{"formula": "KNb4O6", "sg": "P4/mmm", "xc": "r2SCAN", "unscreened plasma frequency ω_p from the r²SCAN functional [eV]": 3.48, "r2SCAN resistivity of a square wire of width 8 nm at 300 K [μΩ·cm]": 63.8, "phonon-limited resistivity at 77 K from the Ziman formula (r2SCAN) [μΩ·cm]": 6.48, "temperature coefficient of resistivity (TCR) due to electron-phonon scattering at 300 K, calculated with r2SCAN [% per K]": 0.395, "Drude relaxation time at 300 K (r2SCAN) [fs]": 7.4, "ratio of the largest to the smallest principal resistivity": 1.04}
{"formula": "orthorhombic HfB", "sg": "Cmcm", "observed": "HfB (phase not stated): formation enthalpy -47 kcal/mol (298 K)", "xc": "r2SCAN+rVV10", "enthalpy of formation [eV atom⁻¹]": -0.80}
{"formula": "hexagonal TiMoP2", "sg": "P-6m2", "xc": "r2SCAN", "plasmonic FOM (−Re ε/Im ε) at 633 nm": 0.00, "reflectivity at 633 nm [%]": 54, "visible light transmission (VLT) at 10 nm film thickness [%]": 17, "reflectance contrast between polarisations at 633 nm [points]": 1, "mean interband contribution to Im ε between 800 and 2500 nm": 26.6, "spectrally averaged (700–1350 nm) volume-normalised absorption of a small nanosphere in water [μm² per μm³]": 3.3}
{"formula": "Zr3TcOs2", "sg": "Immm", "xc": "r2SCAN", "ρ [g/cc]": 11.89, "formation energy ΔE_cp relative to the most competing phases [meV atom⁻¹]": -4, "atomization energy per atom [eV atom⁻¹]": 7.19, "density of states at the Fermi level [per eV per atom]": 0.30}
{"formula": "monoclinic Ca3C3S", "sg": "P2_1", "xc": "r2SCAN", "computed E_gap [eV]": 1.35}
{"formula": "triclinic Hg3Sb2O2F8", "sg": "P-1", "xc": "r2SCAN+rVV10", "enthalpy of formation [eV atom⁻¹]": -1.91}
{"formula": "Ca3La2Ge3", "sg": "P63/mcm", "xc": "r2SCAN", "enthalpy of formation [eV atom⁻¹]": -0.79}
{"formula": "YBrCl4", "sg": "P21/m", "xc": "r2SCAN+rVV10", "net magnetization [Bohr magnetons per atom]": 0.00}
{"formula": "tetragonal RaNi2As2", "sg": "I4/mmm", "xc": "r2SCAN", "enthalpy of formation [eV atom⁻¹]": -0.68}
{"formula": "PtAuSn2", "sg": "P-3m1", "xc": "r2SCAN", "resistivity ρ at 300 K [μΩ·cm]": 19.7}
{"formula": "monoclinic LiSH", "sg": "Cc", "observed": "LiSH (P42/mmc): density 1.38 g/cm³", "xc": "r2SCAN+rVV10", "ρ [g/cc]": 1.44, "formation energy ΔE_cp relative to the most competing phases [meV atom⁻¹]": -27, "atomization energy per atom [eV atom⁻¹]": 3.22}
{"formula": "wurtzite LiI", "observed": "LiI (Fm-3m): density 4.06 g/cm³ (298 K); LiI (NaCl structure, Fm-3m): cohesive energy 2.77 eV per atom", "xc": "r2SCAN+rVV10", "ρ [g/cc]": 3.46, "formation energy ΔE_cp relative to the most competing phases [meV atom⁻¹]": -937, "atomization energy per atom [eV atom⁻¹]": 2.90}
{"formula": "rhombohedral MgCN2", "sg": "R-3m", "xc": "r2SCAN+rVV10", "bulk elastic modulus [GPa]": 109}
{"formula": "orthorhombic BiSCl", "sg": "Pnma", "xc": "r2SCAN", "electron effective mass [m₀]": 0.52}
{"formula": "orthorhombic Sm2AlGe2", "sg": "Immm", "xc": "r2SCAN", "enthalpy of formation [eV atom⁻¹]": -0.82}
{"formula": "rhombohedral PbHfO3", "sg": "R3c", "xc": "at 0 K, PBEsol", "largest clamped electro-optic coefficient [pm/V]": 12.82, "maximum n³r (clamped) [pm/V]": 189.9, "highest ratio of constant-strain n³r to relative permittivity along the field [pm/V]": 3.77}
{"formula": "cubic CsKLiGaF6", "sg": "F-43m", "xc": "PBEsol", "enthalpy of formation [eV atom⁻¹]": -2.82}
{"formula": "orthorhombic NbSe4", "sg": "Pccm", "xc": "r2SCAN", "computed E_gap [eV]": 0.00}
{"formula": "cubic SrCa3Pt", "sg": "Pm-3m", "case": "(100) facet", "xc": "RPBE", "RPBE adsorption energy of H [eV]": -0.31}
{"formula": "trigonal Li2YS2", "sg": "P-3m1", "xc": "r2SCAN+rVV10", "volume per atom [A^3/atom]": 17.4}
{"formula": "TlC2O2", "sg": "Fmmm", "xc": "HSE06", "computed E_g (direct) [eV]": 3.32}
{"formula": "tetragonal Ra2RhH4", "sg": "I4/mmm", "xc": "r2SCAN", "lowest principal value of ρ_e-ph at 300 K from the r2SCAN functional [μΩ·cm]": 13.83, "resistivity anisotropy ρ_max/ρ_min (r2SCAN)": 6.34, "phonon-limited resistivity at 77 K from the Ziman formula (r2SCAN) [μΩ·cm]": 3.80, "temperature coefficient of resistivity (TCR) due to electron-phonon scattering at 300 K, calculated with r2SCAN [% per K]": 0.393, "Drude relaxation time at 300 K (r2SCAN) [fs]": 23.8, "unscreened plasma frequency ω_p from the r²SCAN functional [eV]": 3.27}
{"formula": "tetragonal Pd5ZnSe", "sg": "P4/mmm", "xc": "r2SCAN", "lowest principal value of ρ_e-ph at 300 K from the r2SCAN functional [μΩ·cm]": 21.30, "resistivity anisotropy ρ_max/ρ_min (r2SCAN)": 1.64, "electron-phonon resistivity at 77 K in the Ziman approximation [μΩ·cm]": 5.72, "temperature coefficient of resistivity (TCR) due to electron-phonon scattering at 300 K, calculated with r2SCAN [% per K]": 0.348, "Drude relaxation time at 300 K (r2SCAN) [fs]": 19.5, "unscreened plasma frequency ω_p from the r²SCAN functional [eV]": 2.95}
{"formula": "tetragonal Hf2GaSb3", "sg": "P-4m2", "xc": "r2SCAN+rVV10", "ρ [g/cc]": 10.03, "formation energy ΔE_cp relative to the most competing phases [meV atom⁻¹]": -34, "atomization energy per atom [eV atom⁻¹]": 4.67, "density of states at the Fermi level [per eV per atom]": 0.33}